crystal & case & method & remark & total energy referenced to the rutile polymorph [meV per formula unit] \\
\hline
anatase TiO2 with 1 Pb for Ti and 2 Ta for Ti in 16 formula units & lowest arrangement found, stress-free & DFT-PBEsol & the same calculation in r2SCAN+rVV10 missed its lab check; the rutile cell can't hold a distortion that may lower it; these methods wrongly put other TiO2 phases below rutile & -63.1 \\
α-PbO$_{2}$-type TiO$_{2}$ supercell of 16 formula units with 1 Ti replaced by In and another 1 by Sb & fully optimized lattice, most stable atomic arrangement found & DFT-PBEsol & the same calculation in r2SCAN+rVV10 missed its lab check; the rutile cell can't hold a distortion that may lower it; these methods wrongly put other TiO2 phases below rutile; the α-PbO2-type cell's phonons weren't tested & -23.9 \\
anatase TiO2 with 1 Er for Ti and 1 Ta for Ti in 16 formula units & lowest arrangement found, stress-free & DFT-PBEsol & the same calculation in r2SCAN+rVV10 missed its lab check; the rutile cell can't hold a distortion that may lower it; these methods wrongly put other TiO2 phases below rutile & -52.7 \\
anatase-type TiO$_{2}$ doped with 1 Ti-site Zn and 2 O-site F per 16 formula units & fully optimized lattice, most stable atomic arrangement found & DFT (LDA) & the same calculation in r2SCAN+rVV10 missed its lab check; these methods wrongly put other TiO2 phases below rutile & -4.6 \\
α-PbO$_{2}$-type TiO$_{2}$ supercell of 12 formula units with 4 Ti replaced by Zn and another 8 by Sb & fully optimized lattice, most stable atomic arrangement found & r2SCAN+rVV10 & this method missed its lab check; these methods wrongly put other TiO2 phases below rutile; the α-PbO2-type cell's phonons weren't tested & 161.9 \\